crystal	symmetry	case	theory	remark	result
HfSnS4	-	atomically thin sheet	rev-vdW-DF2	-	theoretical direct gap Eg,dir 0.889 eV
CuBiOTe	P4/nmm	+1% biaxial strain in the (100) plane	DFT-r2SCAN	doubtful	DOS within ~0.2 eV of EF 0.051 states/eV per atom
VSn4S9Se	P3m1	-1.2% biaxial strain in the (0001) plane	PBE+D3(BJ)	-	a 3.565 angstrom; lattice parameter c 29.13 angstrom; density ρ 4.625 g/cm^3; average distance from each atom to its closest neighbor 2.534 angstrom; shortest V nearest-neighbour distance 2.394 angstrom; longest V–neighbour distance in the first coordination sphere 2.566 angstrom
ordered In0.5Ga0.5	Pm-3m, cubic	-	DFT-PBE	-	DOS within ~0.2 eV of EF 0.409 states/eV per atom; mean carrier speed at the Fermi energy 14.39 10⁵ m/s